| Compound | Symmetry | Method | Remark | Energy of mixing from PbTe and PbSe in the Cmcm structure [meV/atom] |
|---|---|---|---|---|
| ordered PbTe₀.₂₅Se₀.₇₅ | C2/m, #12 | DFT-HSE06 | doubtful: it includes the strain energy of another functional's geometry | 14.81 |